PET-MAD-S 1.6+D3(BJ) (machine-learned potential) predicts that Al2CS (P3m1) has a stiffness matrix element C44 of 44.82 GPa, a Poisson's ratio ν$_{H}$ in the Hill approximation of 0.227, an isotropic aggregate V$_{P}$ of 8.376 km/s, a v$_{t}$ (polycrystal) of 4.976 km/s and a θ$_{D}$ from elastic constants of 662.8 K.